DFT results

| Crystal | Symmetry | System | Functional | Result | measured |
|---|---|---|---|---|---|
| TiO2 | P4_2/nmc, #137 | - | r²SCAN | lowest zone-center optical phonon frequency (negative if imaginary) -73.81 cm-1; direction-averaged optical dielectric constant 7.084; long-wavelength index of refraction (isotropic average) 2.662; refractive index difference n_e − n_o -0.426 | TiO2 (anatase, I41/amd): refractive index 2.52 (mean index); TiO2 (rutile, P42/mnm): electronic permittivity 7.37 (weighted mean over directions), size of the birefringence 0.279 (single crystal, at 650 nm) |
| CuYOS | Pmm2, #25 | - | GGA-PBE | lowest zone-center optical phonon frequency (negative if imaginary) 75.07 cm-1 | - |
| ZnCdS2 | P-4m2, #115 | - | GGA-PBE | lowest zone-center optical phonon frequency (negative if imaginary) 69.88 cm-1; direction-averaged optical dielectric constant 6.115; long-wavelength index of refraction (isotropic average) 2.473 | - |
| SnSi3 | Pm | on the lattice of GeSi3 | GGA-PBEsol | lowest zone-center optical phonon frequency (negative if imaginary) -39.86 cm-1 | - |